DFT results

- Mg₂ZnO₃ (space group P-3m1), +2% uniaxial strain along [0001]: DFT-PBE calculated VBM–CBM gap 2.75 eV
- C15 TaV2 (space group Fd-3m), +2% uniaxial strain along [001], other dimensions held: DFT (r2SCAN) density of states N(E) averaged over approximately EF ± 0.2 eV 1.593 states/eV per atom, strain-induced change in total energy 4.736 meV/atom, σ (uniaxial, tension positive) 5.088 GPa